DFT results

crystal, symmetry, theory, formation energy per atom [eV/atom]
hexagonal Rb3PtIn, P-6m2, r²SCAN, -0.20